First-principles data

We ran vdW-DF-cx on NbMoS3 (space group P2_1/m) and found that its DOS near EF (about ±0.2 eV) is 0.363 states/eV per atom. When CoPbH3 (space group Cmcm) ((010)-plane biaxial strain: +1.2%) is calculated with DFT (LDA), the DOS near EF (about ±0.2 eV) is 0.388 states/eV per atom, the strain energy is 1.639 meV per atom and the mean in-plane stress σ∥ (positive = tensile) is 2.231 GPa. When B2 MgLi (space group Pm-3m) is calculated with revPBE, the DOS near EF (about ±0.2 eV) is 0.424 states/eV per atom and the mean Fermi velocity ⟨vF⟩ is 9.183 10⁵ m/s. We ran DFT (PBEsol) on AuInSe2 (space group I4/mcm) (fixed TlInSe2 cell) (remark: doubtful) and found that its DOS near EF (about ±0.2 eV) is 0.228 states/eV per atom. When CoPt2NiSi4 (space group Pm) is calculated with DFT (r2SCAN), the DOS near EF (about ±0.2 eV) is 0.243 states/eV per atom. We ran LAK on Hg2Bi (space group P6/mmm) (remark: doubtful) and found that its DOS near EF (about ±0.2 eV) is 0.490 states/eV per atom. When PdNi3Si4 (space group Amm2) is calculated with DFT (PBE), the DOS near EF (about ±0.2 eV) is 0.277 states/eV per atom. When PtNi3Ge2Si2 (space group Pm) ((100)-plane biaxial strain: +1.2%) is calculated with AM05, the DOS near EF (about ±0.2 eV) is 0.312 states/eV per atom, the strain energy is 2.878 meV per atom and the mean in-plane stress σ∥ (positive = tensile) is 2.838 GPa.